Compound; Method; Remark; Result
one Bi atom adsorbed on Si(111) with each topmost Si atom capped by a single Cl; transition-state theory on r²SCAN+rVV10; "this method missed its lab check on barriers; a barrier under about 0.01 eV isn't resolved; the adatom is metastable, as it's lower once it enters or rearranges the surface; the prefactor is assumed, and may be tenfold off; only a scale, as the barrier is under 3 kT"; "rate constant k_hop(25 °C) per path, easiest direction 4.6e+12 s⁻¹; rate constant k_hop(100 °C) per path, easiest direction 6.1e+12 s⁻¹; rate constant k_hop(250 °C) per path, easiest direction 9.1e+12 s⁻¹; rate constant k_hop(400 °C) per path, easiest direction 1.2e+13 s⁻¹"
individual Na atom on an uncovered MgO(100) substrate; transition-state theory on r²SCAN+rVV10; this method missed its lab check on barriers; "rate constant k_hop(25 °C) per path, easiest direction 1.5e+10 s⁻¹; rate constant k_hop(100 °C) per path, easiest direction 4.9e+10 s⁻¹; rate constant k_hop(250 °C) per path, easiest direction 1.9e+11 s⁻¹"